First-principles data

Crystal & Symmetry & Case & Theory & Remark & Result \\
\hline
scheelite-type ScVO4 & I41/a & Cr substituting for V, 1 in 4 & HSE12s & - & calculated E$_{LUMO}$ − E$_{HOMO}$ 3.046 eV; total spin magnetic moment of the cell 1 Bohr magnetons; maximum spin magnetic moment on a single atom 0.944 Bohr magnetons \\
ordered Rb$_{0.5}$K$_{2.5}$As & P3m1 & - & GW (G0W0 from r2SCAN) & - & calculated band gap E$_{g}$ 0.69 eV \\
InAl3P3As & Pm & - & GGA-PBEsol & - & bulk modulus B$_{0}$ 78 GPa \\
PbIn$_{2}$F$_{4}$ & I4/mmm & 2D sheet, 4-layer-thick film & vdW-DF3-opt1 & - & cleavage energy 0.42 J/m2 \\
V$_{5}$Nb & P2/m & - & GGA-PBEsol & - & length of lattice vector a 4.261 Å; cell length b 3.009 Å; lattice constant c 6.774 Å; ρ 7.000 g/cm³; mean nearest-neighbor separation 2.531 Å; mean nearest-neighbour (NN) distance of niobium for a coordination number of 14 2.822 Å \\
HfTeSe$_{4}$ & - & 2D sheet & HSE & - & E$_{vac}$ − E$_{VBM}$ 5.95 eV \\
Sn$_{4}$InPd$_{3}$La$_{2}$ & P-4m2 & In$_{\mathrm{i}}^{0}$ defect, relative to the pure elements, supercell of 30 atoms & r2SCAN+SOC & doubtful: it includes the strain energy of another functional's geometry & defect formation enthalpy ΔH$_{f}$ 3.48 eV \\
Sr2Cu3Se2O2 & I4/mmm & neutral Cu interstitial, 36-atom cell, from the pure elements & r²SCAN & doubtful: a missing or small moment may come from starting with too little spin, or none & defect formation enthalpy ΔH$_{f}$ 1.42 eV \\
Nb$_{10}$Ge$_{7}$ & P-31m & V$_{\mathrm{Nb}}^{0}$ defect (site 1 of 3), supercell of 34 atoms & r²SCAN & - & mean density of states in a window of roughly ±0.4 eV centred on E$_{F}$ 0.484 states/eV per atom \\
Sc$_{4}$Y(1 1 0) slab & I4/m & 20.7 Å thin film & PET-OMAD-S (machine-learned potential) & - & surface formation energy 1.34 J/m2 \\
Zn$_{4}$MgS$_{4}$Te(11-20) slab & R3m & 5.9 Å thin film & HSE & - & mean nearest-neighbor separation 2.331 Å; film thickness measured between the outermost atomic centers 4.849 Å; minimum nearest-neighbour distance 2.251 Å \\
PdPt$_{4}$MgSb & P4/mmm & V$_{\mathrm{Mg}}^{0}$ defect, relative to the pure elements, supercell of 28 atoms & GGA-PBEsol & - & defect formation enthalpy ΔH$_{f}$ 3.81 eV \\